Calculations on Mg₂TiO₃ [No. 164] with r2SCAN+U yield an energy lowering from the trial's own spin structure to the most stable one found, whether collinear or non-collinear of 0.0 meV per magnetic atom, an energy gain of noncollinear order at fixed geometry of 0.0 meV per magnetic atom, a noncollinear stabilization energy relative to the most stable collinear configuration of 0.0 meV per magnetic atom, an E(lowest coplanar or collinear) − E(noncoplanar) of 0.0 meV per magnetic atom, a net magnetization μ₀M with unconstrained spin directions of 0.00 T and a m_net per magnetic atom (spins free to rotate) of 0.00 Bohr magnetons.